potassium hexafluorocobaltate(III) (K3CoF6) in No. 225, +1.5% biaxial strain in the (001) plane by PBEsol → density of states within about 0.2 eV of the Fermi energy 0.737 states/eV per atom, near-E_F spin polarization -99.97 %, maximum spin magnetic moment on a single atom 3.102 μB, E_strain 1.056 meV/atom, mean in-plane stress (negative in compression) 1.215 GPa
Mo3S5Se3W in No. 8, +2.4% biaxial strain in the (100) plane by r2SCAN+D3(BJ)-ATM → harmonic mean of the directional hole effective masses 0.646 m_e
Al3RhRu4Ti2 in No. 99 by PET-OMat-S (machine-learned potential) → cell volume per atom 14.0 A^3/atom
AlLi3SrTe4 in No. 215, +2% biaxial strain in the (001) plane by PET-OMat-S (machine-learned potential) → E_strain 3.695 meV/atom, mean in-plane stress (negative in compression) 0.911 GPa
HfO9Sn2Sr3 in No. 65, at 2 GPa by LDA → cell volume per atom 13.0 A^3/atom
normal spinel magnesium orthotitanate by PBEsol (remark: doubtful) → harmonic mean of the directional hole effective masses 1.729 m_e
AsIn3N2 in No. 156 by r2SCAN → density of states within about 0.2 eV of the Fermi energy 0.152 states/eV per atom
Pt3SSe7V in No. 156 by r2SCAN+D3(BJ)-ATM → total magnetic moment per atom 0.12 μB/atom
CoNi3Si8 in No. 65, +1% biaxial strain in the (001) plane, other dimensions held by LDA → density of states within about 0.4 eV of the Fermi energy 0.210 states/eV per atom
Ni2Cu in I4/mmm, +1% biaxial strain in the (001) plane by PBEsol → strain along the (001) plane normal -1.348 %
HfPtSe4 in P2/m, +1.6% biaxial strain in the (100) plane, other dimensions held by PBE+D3(BJ) → average nearest-neighbour interatomic distance 2.583 angstrom, minimum distance from Pt to its nearest neighbors 2.555 angstrom, longest Pt bond length in the first coordination shell 2.583 angstrom
N3PSn in No. 38 by PBE (remark: doubtful) → conduction-band effective mass 0.50 m_e
ω-Nb in P6/mmm by PBE → Fermi-surface average of v_F 4.501 10⁵ m/s
AgAu4Pd in No. 187 by PBEsol → cell volume per atom 17.0 A^3/atom
SC16 gallium arsenide by r2SCAN+rVV10 → K_0 75 GPa; vs experiment: GaAs (F-43m): bulk modulus 74.9 GPa (300 K)
hafnium silicate (HfSiO4) in No. 65 by PBEsol → density ρ 7.314 g cm⁻³, average nearest-neighbour interatomic distance 1.855 angstrom, cell length b 6.529 angstrom, unit cell dimension c 2.957 angstrom; vs experiment: HfSiO4 (hafnon, zircon type, I41/amd): density 7 g/cm³